At the r²SCAN+rVV10 level, the reaction N-H* + HfCl4 → N-HfCl3* + HCl (first ligand exchange) on α-cristobalite SiO₂(101) with 4.9 NH₂/nm² (in-plane supercell area 1.63 nm²) (remark: the surface is metastable, as it has a lower form) shows a bond distance of the new Hf-N bond in the product state of 2.06 angstrom. At the r²SCAN+rVV10 level, the reaction OH* + aniline → NHPh* + H2O on amorphous HfO2 with 6.7 OH per nm² (1.19 nm² cell) (remark: one patch of a glass that a learned potential made) shows a product-state length of the newly formed Hf–N bond of 2.12 angstrom. At the r²SCAN+rVV10 level, the reaction N-H* + Hf(NMe2)4 → N-Hf(NMe2)3* + HNMe2 (first ligand exchange) on NH₂/H-terminated AlN(101̄0), with one NH₂ per surface Al and one H per surface N (in-plane supercell area 0.93 nm²) shows a bond distance of the new Hf-N bond in the product state of 2.08 angstrom.